Simulation summary

Crystal & Space group & Theory & Electron density of states mass [m_e] & Effective density of conduction states at 300 K [per cm³] & Distance to the next conduction band [eV] & Hole mass [m_e] & Hole density of states mass [m_e] & Effective density of valence states at 300 K [per cm³] \\
\hline
AsHfNaSe & R3m, no. 160 & r2SCAN & 2.5 & 9.8e+19 & 2.07 & 0.38 & 1.0 & 2.5e+19 \\
Ga2GeTe4 & I-4, no. 82 & r2SCAN+rVV10 & 0.47 & 8e+18 & 0.48 & 0.51 & 1.7 & 5.8e+19 \\